First-principles data

According to GGA-PBEsol, a Mo-for-Ti substitution (site 2 of 2) in Ba₂LaTi₃O₉ (space group No. 10) (1 in 6) has a ΔE_sub of 3.70 eV.
According to LDA, W substituting for In in β-InSe (space group P63/mmc) (1 in 16) (remark: doubtful: it includes the strain energy of another functional's geometry) has a ΔE_sub of 4.10 eV.
According to SOGGA, a Se-for-S substitution in Ti₅S₄ (space group No. 87) (1 in 12) (remark: doubtful: it includes the strain energy of another functional's geometry) has a ΔE_sub of 0.63 eV.
At the WC level, a Mo-for-Ti substitution in Ti₂GaC MAX phase (1 in 16) (remark: doubtful: it includes the strain energy of another functional's geometry) shows a ΔE_sub of 0.72 eV.
According to HSE06, a C-for-B substitution in Sc₂Rh₄Pt₂B (space group No. 139) (1 in 4) has a ΔE_sub of 1.45 eV.
According to GGA-PBEsol, an Al-for-Ge substitution (site 2 of 3) in La₂PdAu₃Ge₄ (space group No. 115) (1 in 16) has a ΔE_sub of -0.55 eV.
According to r2SCAN+SOC, a Pb-for-Ir substitution in tetragonal VIr (1 in 16) has a ΔE_sub of 2.20 eV.
At the GGA-PBEsol level, an Al-for-Ga substitution in Rh₇Ga (space group No. 225) (1 in 4) shows a ΔE_sub of -0.79 eV.
At the HSE06 level, Bi substituting for Te in MgY2Te4 (space group I41/amd) (1 in 16) (remark: doubtful: it includes the strain energy of another functional's geometry) shows a ΔE_sub of 2.75 eV.
At the MACE-MPA-0 (machine-learned potential) level, Pb substituting for Au in K3Au3As2 (space group R-3m) (1 in 12) shows a ΔE_sub of 1.07 eV.
At the GGA-PBEsol level, a C-for-Se substitution in Y₅NiSe₄ (space group No. 87) (1 in 12) shows a ΔE_sub of 3.25 eV.
According to GGA-PBEsol, an Al-for-Zn substitution (site 2 of 4) in Cd₂Zn₄STe₅ (space group No. 1) (1 in 8) (remark: doubtful) has a ΔE_sub of 0.98 eV.
According to r²SCAN, an In-for-Ag substitution in Mo₅Ag₂ (space group No. 139) (1 in 10) has a ΔE_sub of -0.98 eV.
According to GGA-PBEsol, a B-for-Si substitution in Cu₂ZnSiSe₂Te₂ (space group No. 5) (1 in 4) has a ΔE_sub of 1.02 eV.
At the HSE06 level, a Ni-for-Co substitution in marcasite-type CoSe₂ (1 in 8) shows a ΔE_sub of -0.07 eV.
At the HSE06 level, a Hf-for-Ta substitution (4-fold site) in Ta₅B₂P (space group No. 69) (1 in 20) shows a ΔE_sub of 0.85 eV.
According to r²SCAN, a Co-for-Ir substitution in Ba₃Ir₄Ge₄ (space group No. 121) (1 in 12) has a ΔE_sub of 1.07 eV.
At the rev-vdW-DF2 level, a Ga-for-Ti substitution (site 1 of 2) in TiGeO₄ (space group No. 47) (1 in 8) shows a ΔE_sub of 5.61 eV.
At the LDA level, a Br-for-S substitution in Ag₂HgSnS₂Se₂ (space group No. 5) (1 in 8) (remark: doubtful: it includes the strain energy of another functional's geometry) shows a ΔE_sub of 0.07 eV.
According to r²SCAN, a N-for-Ge substitution (site 2 of 5) in Ge₅Si (space group No. 4) (1 in 20) has a ΔE_sub of 1.50 eV.
At the MACE-MPA-0 (machine-learned potential) level, Cr substituting for Ti in L12 TiPt3 (space group Pm-3m) (1 in 8) shows a ΔE_sub of 2.27 eV.
At the OFR2 level, a Hf-for-Ta substitution in Ta₃Zn₂N (space group No. 213) (1 in 12) (remark: doubtful: it includes the strain energy of another functional's geometry) shows a ΔE_sub of -0.31 eV.
According to MS0, Cd substituting for Ga (site 4 of 5) in InGa5P4As2 (space group Cm) (1 in 15) (remark: doubtful: it includes the strain energy of another functional's geometry) has a ΔE_sub of 1.41 eV.
According to TM, Ta substituting for V in VMo2S4 (space group P-1) (1 in 4) (remark: doubtful: it includes the strain energy of another functional's geometry) has a ΔE_sub of 0.76 eV.
According to GGA-PBEsol, a Sn-for-Al substitution (next to 6 Al and 6 Co) in Co₂Al₅ (space group No. 194) (1 in 20) has a ΔE_sub of 1.76 eV.
According to HSE06, a Sb-for-Al substitution in MgAl₂O₄ (space group No. 63) (1 in 12) has a ΔE_sub of 8.52 eV.
According to PET-OMat-S (machine-learned potential), Lu substituting for Ca in SrCa2As2 (space group P-3m1) (1 in 12) has a ΔE_sub of 0.28 eV.
According to r²SCAN, a Cd-for-Al substitution (site 1 of 2) in Ba₂AlTaO₆ (space group No. 166) (1 in 4) (remark: doubtful) has a ΔE_sub of 6.72 eV.
At the PET-OMat-S (machine-learned potential) level, a Co-for-Pt substitution in Pt₃In₂ (space group No. 194) (1 in 24) shows a ΔE_sub of 1.24 eV.
According to HSE06, a Si-for-Sn substitution in Rh₂In₂Sn (space group No. 127) (1 in 6) has a ΔE_sub of -0.01 eV.
At the r2SCAN+SOC level, a Na-for-Mg substitution in MgIn₂Po₄ (space group No. 82) (1 in 5) (remark: doubtful: it includes the strain energy of another functional's geometry) shows a ΔE_sub of 0.17 eV.
According to WC, Te substituting for Br in Cs2SnBr2Cl4 (space group I4/mmm) (1 in 8) has a ΔE_sub of 2.76 eV.